crystal & space group & case & functional & remark & energy of substitution [eV] \\
\hline
WNbSSe$_3$ & No. 156 & tantalum substituting for tungsten, on 1 of 4 sublattice sites & revTPSS & doubtful: it includes the strain energy of another functional's geometry & -0.73 \\
indium gallium nitride InGa$_2$N$_3$ & No. 186 & lead substituting for indium, on 1 of 6 sublattice sites & GGA-PBEsol & - & 2.27 \\
CdI2-type MgBr$_2$ & - & sulfur substituting for bromine, -0.5% biaxial strain in the (0001) plane, 1/18 doping & PBE+D3(BJ) & - & 2.50 \\
Al-Cu compound AlCu & No. 2 & lead substituting for aluminum (next to 5 Al and 6 Cu), on 1 of 15 sublattice sites & GGA-PBE & doubtful: it includes the strain energy of another functional's geometry & 1.73 \\
rock salt SrTe & - & iodine substituting for tellurium, on 1 of 16 sublattice sites & PET-OMat-S (machine-learned potential) & - & 0.46 \\
W-Mo-Cu-Al compound WMoCuAl$_5$ & No. 123 & nickel substituting for copper, on 1 of 4 sublattice sites & GGA-PBE & - & 0.13 \\
LiBGeO$_4$ & No. 82 & magnesium substituting for lithium, -1.2% biaxial strain in the (001) plane, 1/8 doping & GGA-PBEsol & - & 1.70 \\
AlB2-type VB$_2$ & - & titanium substituting for vanadium, on 1 of 8 sublattice sites & DFT-LDA & doubtful: it includes the strain energy of another functional's geometry & -1.01 \\